[HSE06+D3] trigonal In7GaTe3Se5 (P3m1, #156), (0001) biaxial strain, ε = +3%: lattice constant a = 4.227 Å, lattice constant c = 34.18 Å, density = 5.183 g/cm³, mean distance to the nearest neighbour = 2.720 Å, shortest distance from Ga to its first shell of neighbours = 2.617 Å, longest distance from Ga to its first shell of neighbours = 2.639 Å
[HSE06] rhombohedral Sr2SiGeH12 (R-3m, #166), (0001) biaxial strain, ε = +2.4%: lattice constant a = 6.841 Å, lattice constant c = 12.46 Å, density = 2.842 g/cm³, mean distance to the nearest neighbour = 1.746 Å, shortest distance from Si to its first shell of neighbours = 1.599 Å, longest distance from Si to its first shell of neighbours = 1.599 Å